First-principles data

At the MACE-MPA-0 (machine-learned potential) level, spinel CdAl₂S₄ in Fd3̄m, No. 227 shows a formation energy from the elements of -0.96 eV/atom.
According to PET-MAD-S 1.6 (machine-learned potential), a neutral selenium-on-germanium antisite in rhombohedral GeSc₂Se₂Te₂ in R3m, No. 160 (pure-element reservoirs, 28-atom supercell) (remark: doubtful: it includes the strain energy of another functional's geometry) has a formation energy of 0.79 eV.
At the PET-OMAD-S (machine-learned potential) level, a (001)-oriented surface of MoSi2-type Au₂Al in I4/mmm, No. 139 (t_film = 4.4 Å) shows a surface energy σ of 1.28 J/m^2.
At the HSE06@PBE level, an ultrathin sheet of rhombohedral PbBr₂ in R3̄m, No. 166 (1L) shows an electron affinity (EA) of 3.97 eV.
According to GGA-PBEsol, a substitutional iron impurity at the molybdenum site in a sheet of MoS₂ (1/12 substitution) has a work function of 4.96 eV.
At the GGA-PBEsol level, a neutral magnesium vacancy (7-fold site) in monoclinic RbMg₄ScAs₄ in P2/m, No. 10 (30 atoms per supercell) (remark: doubtful) shows a total spin moment ms of the cell of 0.435 μ_B and a maximum local spin moment of 0.075 μ_B.
At the GGA-PBE level, P substituting for As (7-fold site) in ZrAs2 in Pnma (1 in 16) shows a substitution energy E_sub of -0.07 eV.
At the PBE+D3(BJ) level, a neutral molybdenum vacancy (next to 6 Se) in trigonal WMoSe₃Te in P3m1, No. 156 (36 atoms per supercell) (remark: doubtful) shows a total spin moment ms of the cell of 0.335 μ_B and a maximum local spin moment of 0.055 μ_B.
At the PET-OMat-S (machine-learned potential) level, monoclinic PtPdNi₂SiGe₃ in Pm, No. 6 shows a cell volume per atom of 14.8 A^3/atom.
According to PET-OMAD-S (machine-learned potential), an ultrathin sheet of orthorhombic WMoTe₄ in Pmn2₁, No. 31 (1L) (remark: doubtful: it includes the strain energy of another functional's geometry) has a formation energy from the elements of -0.14 eV/atom.
At the LDA level, a neutral germanium vacancy in orthorhombic GeSiO₄ in Cmmm, No. 65 (pure-element reservoirs, 24-atom supercell) (remark: doubtful: it includes the strain energy of another functional's geometry) shows a formation energy of 11.60 eV.
At the GW (G0W0@PBE) level, Al2SbAs in P-4m2 shows a calculated band gap Eg of 1.26 eV.
According to LDA, a substitutional arsenic impurity at the sulfur site in trigonal Al₄Se₃S in P3m1, No. 156 (1/4 substitution) (remark: doubtful: it includes the strain energy of another functional's geometry) has a substitution energy E_sub of 2.17 eV.
At the MACE-MPA-0 (machine-learned potential) level, a (112̄0)-oriented surface of trigonal Cs₂AgGaCl₆ in P3̄m1, No. 164 (t_film = 7.4 Å) shows a surface energy σ of 0.11 J/m^2.
At the GGA-PBEsol level, monoclinic Al₄P₂SbAs in Pm, No. 6 shows a calculated band gap Eg of 0.45 eV.
At the GGA-PBE level, a slab model of the (010) surface of Ba₂AlAs (around 8 Å in thickness, indices relative to the ordered structure's axes, outermost Al exchanged for Ga) shows a work function of 2.92 eV.